Rb4NpO5 [No. 79] by HSE => calculated minimum direct band gap 3.82 eV
Ca5PuTe6 [No. 12] by HSE => calculated minimum direct band gap 0.36 eV
CaSb4Te7 [No. 164] by HSE => calculated minimum direct band gap 0.61 eV, calculated band gap including spin-orbit coupling 0.16 eV, calculated smallest same-k valence-to-conduction gap with SOC 0.16 eV
Tl2ErF5 [No. 71] by r²SCAN (remark: 4f levels left out) => calculated minimum direct band gap 4.65 eV, calculated band gap including spin-orbit coupling 4.11 eV, calculated smallest same-k valence-to-conduction gap with SOC 4.46 eV
CsTlBr3 [No. 148] by HSE => calculated minimum direct band gap 1.65 eV, calculated band gap including spin-orbit coupling 1.01 eV, calculated smallest same-k valence-to-conduction gap with SOC 1.63 eV
Ga2SeO6 [No. 136] by HSE => calculated minimum direct band gap 2.35 eV, calculated band gap including spin-orbit coupling 2.35 eV
LaAsS [No. 62] by HSE => calculated minimum direct band gap 0.72 eV, calculated band gap including spin-orbit coupling 0.60 eV
C4H18B2P2 [No. 14] by r2SCAN+rVV10 => calculated minimum direct band gap 6.07 eV
PbBe2(BO3)2 [P-1] by HSE => calculated minimum direct band gap 5.25 eV, calculated band gap including spin-orbit coupling 4.51 eV, calculated smallest same-k valence-to-conduction gap with SOC 4.86 eV
CsAuTiSe3 [C2/m] by r2SCAN+rVV10 => calculated minimum direct band gap 0.81 eV, calculated band gap including spin-orbit coupling 0.63 eV
K6HBr3Cl2 [No. 12] by r2SCAN+rVV10 => calculated minimum direct band gap 4.58 eV
alpha-Zn2V2O7 [C2/c] by HSE => calculated minimum direct band gap 4.15 eV, calculated band gap including spin-orbit coupling 4.04 eV
Sr2Fe(CO3)F5 [No. 14] by HSE => calculated minimum direct band gap 4.04 eV
Rb2Pb(SeO4)2 [R-3m] by HSE => calculated minimum direct band gap 5.68 eV, calculated band gap including spin-orbit coupling 4.85 eV, calculated smallest same-k valence-to-conduction gap with SOC 5.23 eV
Ba2LaReO6 [No. 225] by HSE => calculated minimum direct band gap 1.31 eV
SrIrSbO6 [No. 163] by HSE => calculated minimum direct band gap 1.52 eV
Mg2CoTa2O8 [No. 15] by HSE => calculated minimum direct band gap 4.50 eV, calculated band gap including spin-orbit coupling 4.33 eV
BiAlTe3 [No. 11] by HSE => calculated minimum direct band gap 0.65 eV, calculated band gap including spin-orbit coupling 0.23 eV, calculated smallest same-k valence-to-conduction gap with SOC 0.26 eV
C28H24N6 [No. 2] by HSE => calculated minimum direct band gap 3.89 eV, calculated band gap including spin-orbit coupling 3.88 eV
BaMgSiSe4 [No. 11] by HSE => calculated minimum direct band gap 2.67 eV, calculated band gap including spin-orbit coupling 2.46 eV
RbKIn2O2 [No. 8] by HSE => calculated minimum direct band gap 1.68 eV, calculated band gap including spin-orbit coupling 1.03 eV
C13H16N2O2 [No. 9] by HSE => calculated minimum direct band gap 4.02 eV, calculated band gap including spin-orbit coupling 4.02 eV
PaSnSe3 [No. 11] by HSE => calculated minimum direct band gap 1.62 eV
Li3Pu2Cl8 [No. 2] by HSE => calculated minimum direct band gap 0.42 eV